Calculated properties

r²SCAN run on YPdZnSi2 [I-4m2] finished: volume = 17 Å³/atom
r²SCAN run on ZnPd5V [P4/mmm, No. 123] finished: energy of formation = -0.3 eV/atom
HSE06+BSE run on CaTiF6 (calcium fluorotitanate) [Fm-3m, No. 225], +2% axial strain in the [110] direction finished: binding energy of the lowest direct exciton = 3.770 eV, energy of the lowest bright exciton = 4.490 eV, refractive index at 589 nm with excitons = 1.564
MACE-MPA-0 (machine-learned potential) run on LaRh2B2O [I4/mmm] finished: volume = 13 Å³/atom
HISS run on rock-salt InAs [Fm-3m] finished: density of states within about 0.2 eV of the Fermi level = 0.459 states/eV per atom, mean Fermi velocity = 8.850 10⁵ m/s
r²SCAN run on B2PAs [I-42d, No. 122] finished: calculated smallest direct gap = 1.585 eV
PBEsol+D3(BJ) run on Al4CdSr [Cmmm, No. 65] finished: density of states within about 0.4 eV of the Fermi level = 0.464 states/eV per atom
PET-OMAD-S (machine-learned potential) run on InCuAg [I4mm, No. 107] finished: lowest optical phonon at the zone centre (negative if imaginary) = 111.6 cm⁻¹
r²SCAN run on CuPt2 [I4/mmm, No. 139] finished: volume = 14 Å³/atom
HSE run on Ga3NPAs [P3m1, No. 156], at 10 gigapascals finished: density of states within about 0.2 eV of the Fermi level = 0.052 states/eV per atom
MACE-MPA-0 (machine-learned potential) run on WIrO5 [Amm2, No. 38] finished: volume = 14 Å³/atom
r²SCAN run on Ta2SiGe3 [P3m1] finished: density of states within about 0.2 eV of the Fermi level = 0.689 states/eV per atom